Simulation summary

| Crystal | Space group | Functional | Net moment [μB per atom] |
|---|---|---|---|
| NaCdIn | P-6m2, hexagonal | r²SCAN | 0.00 |